PBEsol on HSE06 geometries run on α-quartz GeO2 (P3_121), complex formed by an aluminum dopant on a germanium site and an yttrium dopant on a germanium site, charge -1, spin 1/2, about C1 symmetry, nucleus: Ge with 4 O at 1.72 to 1.75 Å, 3.09 Å from the atom with the most spin finished: ⁷³Ge quadrupolar coupling constant = 21.1 MHz, Voronoi atomic spin population ρ = -0.001 electrons